Simulation summary

Ga6P2As3Sb (space group P-4m2, #115), +3% biaxial strain in the (001) plane, other dimensions held / DFT-PBEsol / lowest optical phonon at the zone centre (negative if imaginary): 47.46 cm⁻¹
BaSrPb4Te6 (space group C2/m, #12), -3.6% uniaxial strain along [010], other dimensions held / DFT-r2SCAN / mean distance to the nearest neighbour: 3.219 Å / shortest distance from Pb to its first shell of neighbours: 3.175 Å / longest distance from Pb to its first shell of neighbours: 3.338 Å
SrNb2O6 (strontium metaniobate) (space group C2/m, #12) / DFT-PBEsol / shear modulus (Hill average): 45.89 GPa / Young's modulus (Hill average): 118.5 GPa / Poisson's ratio (Hill average): 0.292 / longitudinal speed of sound in a polycrystal: 5.768 km/s / transverse speed of sound in a polycrystal: 3.128 km/s
MgGaAlSeSTe2 (space group P1, #1), +1.5% biaxial strain in the (010) plane / GW (G0W0@r²SCAN) / computed band gap: 3.13 eV
RuAuZnSn (space group F-43m, #216) / HSEsol / computed band gap: 0.00 eV
LaRhP (space group P63/mmc, #194) / TM (remark: doubtful: the average over energy may be far from the value at the Fermi level itself, and can even change the other way) / density of states within about 0.2 eV of the Fermi level: 0.874 states/eV per atom
CsHO (space group Cmc21, #36) / DFT-r2SCAN / lowest optical phonon at the zone centre (negative if imaginary): 54.16 cm⁻¹ / mean electronic relative permittivity: 2.772 / long-wavelength refractive index (mean over directions): 1.665
RuRh2In (space group Fm-3m, #225) / DFT-r2SCAN / volume: 15.8 Å³ per atom
HfIrCu (space group Cmcm, #63), -2.25% biaxial strain in the (010) plane, other dimensions held / r²SCAN+rVV10 / density of states within about 0.2 eV of the Fermi level: 0.504 states/eV per atom / energy relative to the unstrained cell: 25.02 meV/atom / mean in-plane stress, positive in tension: -11.90 GPa
AuCu3Zn4 (space group P4/mmm, #123) / DFT-r2SCAN / volume: 13.3 Å³ per atom
InGa2P3 (space group Cmc21), -2.4% biaxial strain in the (100) plane / DFT-PBEsol (remark: without LO-TO splitting) / highest zone-center phonon: 398 cm⁻¹
Rb2NaNbO4 (space group I-42m) / DFT-PBEsol / bulk modulus: 33 GPa
Al3BPAsSb2 (space group Amm2, #38) / PET-OMAD-S (machine-learned potential) / lowest optical phonon at the zone centre (negative if imaginary): 40.52 cm⁻¹
V5Fe (space group P4/mmm, #123) / MACE-MPA-0 (machine-learned potential) / formation energy: -0.09 eV per atom
MgZnIn4O8 (space group F-43m, #216) / r²SCAN+rVV10 / volume: 12.6 Å³ per atom
OsSi4Sb4 (space group P1, #1) / r²SCAN+SOC / computed band gap: 0.96 eV